Calculated properties

The band of the antisymmetric Hf-N stretch of N bonded to two C and Hf (mixed with the rock of CH3 bonded to N; symmetric N-C stretch of CH3 bonded to N; one mode per cell) at the reacting site after the step Zn-O-H* + Hf(NMe2)4 → Zn-O-Hf(NMe2)3* + HNMe2 (earlier: ZnMe2 binds at O-H and loses Me as CH4, then H2O replaces the grafted group's Me with OH, releasing CH4) on α-cristobalite SiO2(101) surface with 4.9 single silanol groups per nm² (cell covering 1.6 square nanometres) was studied in PBEsol (remark: such values missed their lab check in r2SCAN+rVV10; the product may have lower forms), where its harm. freq. equals 527 cm^-1.

Within HSE06, polar orthorhombic Hf0.75Zr0.25O2 (space group 29) with cation-site Gd at 12.5% and compensating O vacancies on 3.12% of the O sublattice (fully relaxed Hf21Zr7Gd4O62 supercell, one special quasi-random structure) (remark: not checked against measurements) is found to have a unit-cell parameter a of 5.276 Å, a b of 5.087 Å and a c-axis lattice parameter of 5.139 Å.

Within r2SCAN-D4//ωB97X-D3(BJ), the gas-phase protolysis Pt(acac)2 + H2O2 → Pt(acac)(OOH) + Hacac (Hacac: acetylacetone (enol), acac: acetylacetonate) (remark: the same calculation in ωB97M-V missed its lab check on activation energies; the saddle lies below the separated products; part of the path wasn't followed, so the barrier may be higher; a far lower saddle may exist) is found to have an activation enthalpy at 298 K relative to the separated reactants on the singlet surface of 23.4 kJ/mol.

Within HSE06 on r2SCAN geometries, one impact of a neutral 25 eV Ar atom on p(2×2)-reconstructed clean Si(100) with buckled dimers (incident at 55° from the normal, on a line that passes 0.80 Å from Si at the top and 1.31 Å from Si 1.4 Å below the top, slab at 0 K, at the moment of the greatest force on the projectile) (remark: not checked against measurements; one trajectory, not a mean) is found to have a PE vs. resting slab + distant projectile of 7.14 eV.

Within r2SCAN on r2SCAN+rVV10 geometries, a C atom (bonded to O and 2 C, and to Mo of the surface; C-O 1.42 Å, C-C 1.47 to 1.51 Å, C-surface Mo 2.36 Å; one of 2 alike) of intact adsorbed Ru(acac)3 on bare Mo(110) slab (θ = 0.65 nm⁻²) (remark: partly dissociated, with a bond stretched by over 18%; at best metastable, as a reacted form is lower) is found to have a Q_Bader of C (ground state) of 0.27 e, a C Bader charge (core-hole state, incl. hole charge) of -0.63 e and a change in adsorbate Bader electron population from the ground state to the core-hole state (overestimates electron transfer) of 0.88.

zinc atom in place of aluminum at the Σ5 [001](310) symmetric tilt grain boundary in L12 Al3Sc (one impurity atom per 1.06 nm²) was studied in RPBE (remark: not checked against measurements), where its Rice-Wang strengthening energy per solute atom (positive = strengthening, negative = embrittling), solute in its most stable site on either fracture surface equals 0.08 eV.

the gas-phase dissociative ionization e⁻ + SnH3(hmds) → SnH2(hmds)⁺ + H + 2 e⁻ (hmds: bis(trimethylsilyl)amido) was studied in r2SCAN-D4//ωB97X-D3(BJ) (remark: not checked against measurements), where its thermochemical onset at 0 K equals 9.53 eV.

A C atom (bonded to 3 H and O) of intact adsorbed MeOH on clean In0.5Ga0.5As(110) (θ = 0.69 nm⁻²) was studied in r2SCAN on r2SCAN+rVV10 geometries (remark: the alloy is an ordered stand-in), where its Q_Bader of C (ground state) equals 0.44 e.